Computed values

DFT (PBEsol) predicts that a 2D form of YBi3O4Cl4 (remark: doubtful: the cell and its end members may not have kept one structure) has a mixing energy relative to isostructural BiOCl and YOCl sheets of 6.518 meV per atom.